Simulation summary

At the hybrid DFT (HSE06) level, a neutral Pt antisite on the Hf site (PtHf) in intermetallic Mg$_2$HfPt$_3$ [P$\bar{3}$m1] (pure-element reservoirs, 36-atom supercell) (remark: doubtful: it includes the strain energy of another functional's geometry) shows an energy of formation of 1.80 eV.

According to DFT (r2SCAN), a neutral B interstitial in Al2B4N5As [R3] (48-atom cell, from the pure elements) has an energy of formation of 2.52 eV.